First-principles data

- gaseous GeMe3(CH2Ph), name: (benzyl)trimethylgermane: binary-encounter-Bethe (BEB) theory on Hartree-Fock orbitals with an ωB97M-V threshold (remark: not checked against measurements) k_iz (Maxwellian, T_e = 2 eV) 8.9e-16 m³/s, k_iz (Maxwellian, T_e = 3 eV) 6.2e-15 m³/s, k_iz (Maxwellian, T_e = 5 eV) 3.8e-14 m³/s, k_iz (Maxwellian, T_e = 10 eV) 1.9e-13 m³/s
- gaseous ReCl3, name: rhenium trichloride: binary-encounter-Bethe (BEB) theory on Hartree-Fock orbitals with an ωB97M-V threshold (remark: not checked against measurements; Hartree-Fock's electronic state may differ from DFT's) k_iz (Maxwellian, T_e = 2 eV) 2.4e-16 m³/s, k_iz (Maxwellian, T_e = 3 eV) 2.2e-15 m³/s, k_iz (Maxwellian, T_e = 5 eV) 1.6e-14 m³/s, k_iz (Maxwellian, T_e = 10 eV) 9.1e-14 m³/s
- gaseous AsHPh, name: hydrido(phenyl)arsenic: binary-encounter-Bethe (BEB) theory on Hartree-Fock orbitals with an ωB97M-V threshold (remark: not checked against measurements) k_iz (Maxwellian, T_e = 2 eV) 7.4e-16 m³/s, k_iz (Maxwellian, T_e = 3 eV) 4.8e-15 m³/s, k_iz (Maxwellian, T_e = 5 eV) 2.7e-14 m³/s, k_iz (Maxwellian, T_e = 10 eV) 1.2e-13 m³/s
- gaseous Rh(MeCp)(CO), name: carbonyl(methylcyclopentadienyl)rhodium: binary-encounter-Bethe (BEB) theory on Hartree-Fock orbitals with an ωB97M-V threshold (remark: not checked against measurements; Hartree-Fock's electronic state may differ from DFT's; a ground state's spin is unsure) k_iz (Maxwellian, T_e = 2 eV) 1.2e-15 m³/s, k_iz (Maxwellian, T_e = 3 eV) 6.6e-15 m³/s, k_iz (Maxwellian, T_e = 5 eV) 3.3e-14 m³/s, k_iz (Maxwellian, T_e = 10 eV) 1.5e-13 m³/s
- gaseous (SiCl3)2O, name: hexachlorodisiloxane: binary-encounter-Bethe (BEB) theory on Hartree-Fock orbitals with an ωB97M-V threshold (remark: not checked against measurements) k_iz (Maxwellian, T_e = 2 eV) 2.2e-16 m³/s, k_iz (Maxwellian, T_e = 3 eV) 2.7e-15 m³/s, k_iz (Maxwellian, T_e = 5 eV) 2.3e-14 m³/s, k_iz (Maxwellian, T_e = 10 eV) 1.4e-13 m³/s
- gaseous MoOClBr, name: bromochlorooxomolybdenum: binary-encounter-Bethe (BEB) theory on Hartree-Fock orbitals with an ωB97M-V threshold (remark: not checked against measurements; Hartree-Fock's electronic state may differ from DFT's) k_iz (Maxwellian, T_e = 2 eV) 2.2e-16 m³/s, k_iz (Maxwellian, T_e = 3 eV) 2.1e-15 m³/s, k_iz (Maxwellian, T_e = 5 eV) 1.5e-14 m³/s, k_iz (Maxwellian, T_e = 10 eV) 8.1e-14 m³/s
- gaseous OsCp2, name: bis(cyclopentadienyl)osmium: binary-encounter-Bethe (BEB) theory on Hartree-Fock orbitals with an ωB97M-V threshold (remark: not checked against measurements; Hartree-Fock's electronic state may differ from DFT's) k_iz (Maxwellian, T_e = 2 eV) 2.3e-15 m³/s, k_iz (Maxwellian, T_e = 3 eV) 1.2e-14 m³/s, k_iz (Maxwellian, T_e = 5 eV) 5.6e-14 m³/s, k_iz (Maxwellian, T_e = 10 eV) 2.3e-13 m³/s
- gaseous RhCp(CO)(SMe2), name: carbonyl(cyclopentadienyl)(dimethyl sulfide)rhodium: binary-encounter-Bethe (BEB) theory on Hartree-Fock orbitals with an ωB97M-V threshold (remark: not checked against measurements; Hartree-Fock's electronic state may differ from DFT's) k_iz (Maxwellian, T_e = 2 eV) 1.6e-15 m³/s, k_iz (Maxwellian, T_e = 3 eV) 8.6e-15 m³/s, k_iz (Maxwellian, T_e = 5 eV) 4.4e-14 m³/s, k_iz (Maxwellian, T_e = 10 eV) 2e-13 m³/s